First-principles data

1. cubic boron nitride, C-vacancy pair (C$_\text{N}$–v$_\text{N}$), charge 0, atom: B with 1 C at 1.51 Å and 2 N at 1.52 Å, 1.5 Å from the defect: HSE06 ΔSCF on r²SCAN geometries (remark: such values missed their lab check, which had only other elements) B 1s binding energy shift with respect to the pristine bulk -1.27 eV